First-principles data

crystal & space group & case & functional & calculated band gap [eV] \\
\hline
In3Al2P3Sb2 & Cm & - & HSE06 & 0.30 \\
tetragonal Sr2TeH2 & I4/mmm & (100) slab, thickness t = 8.2 Å & optB88-vdW & 1.24 \\
CaZr5N6 & - & (010)-oriented film, ~15 Å thick ({110} of the parent cubic lattice) & HSE06 & 0.00 \\
monoclinic Ta10W & C2/m & (001) slab, thickness t = 6.2 Å & HSE06 & 0.00 \\